DFT results

We ran r2SCAN+U on monoclinic MnTiO(PO4) [C2/c] and found that its K0 is 145 GPa.
We ran a fit to the RPA's screening (on r2SCAN's bands) on orthorhombic InVO4 [Cmmm] and found that its screening wave vector is 1.39 Å⁻¹.
When BSe [P63/mmc] (no spin) is calculated with r2SCAN+rVV10, the formation enthalpy is -0.21 eV/atom.
We ran r²SCAN on rhombohedral CuFe2S4 [R3m] and found that its elastic shear modulus is 53 GPa and its Young modulus is 137 GPa.
When tetragonal V4AlC4 [I4/m] is calculated with r²SCAN, the elastic shear modulus is 152 GPa and the Young modulus is 375 GPa.
When monoclinic Ba7Ir6O19 [C2/m] is calculated with r²SCAN, the site magnetic moment (max.) is 0.28 μB, the saturation magnetic polarisation Js is 0.00 T and the ferromagnetic stabilization energy relative to the lowest competing magnetic order is -7 meV per magnetic atom.
When Ti2SnO6 [P2/c] is calculated with r2SCAN+rVV10, the formation enthalpy is -2.89 eV/atom.
When tetragonal WRu40Si39 [I4/m] is calculated with r²SCAN, the formation enthalpy is -0.61 eV/atom.
When tetragonal TlYNbO2 [I4/mmm] is calculated with r²SCAN, the ρ_calc is 8.03 g/cc, the E_hull (compound itself excluded from the hull) is 225 meV per atom, the cohesive energy per atom is 5.82 eV/atom and the N(EF) is 0.27 per eV per atom.
We ran GGA-PBEsol on rhombohedral Ti2Fe3Al [R-3m] and found that its K0 is 177 GPa.
When Ni3Fe2O6 [C2/m] is calculated with r2SCAN+U, the V/N is 9.9 Å^3/atom.
When tetragonal ScW7 [P4/mmm] is calculated with r²SCAN, the magnetization M is 0.00 μ_B/atom.